Co$_{9}$Si$_{4}$B$_{2}$(001) slab (I$\bar{4}$2m), top layer CoB$_{2}$, then 2 Si by DFT-r2SCAN -> work function Φ 4.92 eV
La$_{3}$Mg$_{4}$Zn$_{4}$(121) slab (Immm), top layer Mg, then Zn by DFT-r2SCAN -> work function Φ 3.36 eV
rock-salt HfN(111) slab, top layer half a plane of Hf, then N by DFT-r2SCAN -> work function Φ 4.23 eV; vs lab value: HfN (Fm-3m): work function 3.7 eV
Cu$_{2}$HgSnSe$_{3}$S(11$\bar{1}$) slab (Cm), top layer Hg, then Se by DFT-r2SCAN -> work function Φ 5.49 eV
TiNb$_{3}$N$_{4}$(221) slab (Pm$\bar{3}$m), top layer half a plane of Nb$_{2}$N$_{2}$, then TiNbN$_{2}$ by DFT-r2SCAN -> work function Φ 3.96 eV
Ta$_{2}$VC$_{2}$(20$\bar{1}$) slab (C2/m), top layer Ta$_{2}$C$_{2}$, then V by DFT-r2SCAN -> work function Φ 3.92 eV
Tm6CoBi2 (P-62m), (10-10) surface, ending in Tm over Bi by r²SCAN+rVV10 -> work function Φ 3.38 eV
Ti$_{8}$S$_{3}$(001) slab (C2/m), top layer S, then Ti and Ti by DFT-r2SCAN -> work function Φ 3.86 eV
Fe$_{3}$Co(101) slab (I4/mmm), top layer Fe, then Fe, Fe, Fe and Co by DFT-r2SCAN -> work function Φ 4.03 eV
EuNi2P4 (Fddd), (001) surface, ending in 2 P over Ni by DFT-r2SCAN -> work function Φ 5.28 eV
Sc$_{3}$Ag$_{4}$(110) slab (I4/mmm), top layer Sc$_{3}$Ag$_{4}$, then Sc$_{3}$Ag$_{4}$ by DFT-r2SCAN -> work function Φ 3.93 eV
Cr3Si-type Mo$_{3}$Al(100) slab, top layer Mo$_{2}$Al, then Mo by DFT-r2SCAN -> work function Φ 4.65 eV